According to r2SCAN+U, Mn₃ZnF₈ (space group C222, #21) has an average Zn Bader charge of 1.50 e, an average Mn Bader charge of 1.66 e and an average F Bader charge of -0.81 e.
At the DFT-r2SCAN level, Al₆Pd₄La (space group P6̄m2, #187) shows an average La Bader charge of 1.54 e, an average Pd Bader charge of -2.63 e and an average Al Bader charge of 1.50 e.